1. SrRhAs in P213, (001) surface, 9.7 Å film: r²SCAN+SOC work function φ 3.39 eV
2. FeCo3(10-10) surface in P-3m1, trigonal, 4.2 Å film: DFT-HSE06 work function φ 4.53 eV
3. HfTiCu, (110) slab, about 11 Å thick, with Au for the outermost Cu: DFT-PBEsol work function φ 4.17 eV
4. LaPd2Au(0 0 1) surface in Pmma, orthorhombic, 13.7 Å film: DFT-r2SCAN work function φ 3.84 eV
5. Ca3InGa in Cmcm, (001) surface, 7.9 Å film: vdW-DF-cx work function φ 2.57 eV
6. Mn3Sb, (111) slab, about 9 Å thick, with Ni for the outermost Mn: DFT-r2SCAN (remark: doubtful) work function φ 4.43 eV
7. Mg3La3PdIn2(10-10) surface in P-62m, hexagonal, 6.6 Å film: DFT-HSE06 work function φ 2.64 eV
8. GaAl2PAs2(0 0 1) surface in Immm, orthorhombic, 5.7 Å film: DFT-HSE06 (remark: doubtful) work function φ 4.76 eV
9. Y3PdZn3Si2 in P-62m, (10-10) surface, 17.6 Å film: DFT-r2SCAN work function φ 2.97 eV
10. LaCu2SnSb, (110) film, about 9 Å thick ({100} on the underlying tetragonal axes), with Ag for the outermost Cu: optPBE-vdW work function φ 4.05 eV
11. Sc3AsS2(10-10) surface in P-3m1, trigonal, 12.9 Å film: DFT-PBEsol work function φ 3.62 eV
12. Hf2ZnIn, (110) film, about 8 Å thick, with Mg for the outermost In: v2-sregTM work function φ 4.01 eV
13. Y2GaSi2, (100) slab, about 8 Å thick (on the ordered crystal's own axes): DFT-PBEsol work function φ 3.65 eV
14. V4C2PS in P-6m2, (11-20) surface, 7.6 Å film: DFT-HSE06 work function φ 5.12 eV
15. Ca3PdGa3Ge2(10-10) surface in P-62m, hexagonal, 6.0 Å film: DFT-HSE06 work function φ 3.43 eV
16. BaIrGa2(10-10) surface in P6_3/mmc, hexagonal, 3.7 Å film: DFT-PBEsol work function φ 3.35 eV
17. Ti2MoGe2(1 0 1) surface in P4/mbm, tetragonal, 12.3 Å film: DFT-HSE06 work function φ 4.00 eV
18. MoRh3Zn2(1 0 1) surface in P4/mmm, tetragonal, 5.4 Å film: WC work function φ 4.30 eV
19. MoGe2(0001) surface in P6_222, hexagonal, 11.2 Å film: DFT (LDA) work function φ 4.62 eV
20. PuCoC2(0 1 0) surface in Amm2, orthorhombic, 4.5 Å film: DFT-PBEsol work function φ 3.91 eV
21. Pd2NiAu3Sn6(1 1 0) surface in C2/m, monoclinic, 12.1 Å film: DFT-r2SCAN work function φ 4.45 eV
22. Hf2TiSe4Te2 in C2/m, monoclinic, two-dimensional crystal, 2 layers: MS0 work function φ 5.06 eV
23. Co2Ag2Cu(0 0 1) surface in C2/m, monoclinic, 5.5 Å film: DFT-r2SCAN work function φ 4.30 eV
24. Si2C(1 0 0) surface in I-4m2, tetragonal, 9.7 Å film: DFT-PBEsol (remark: doubtful: the k-mesh, or the interpolation on it, may be too coarse) work function φ 4.61 eV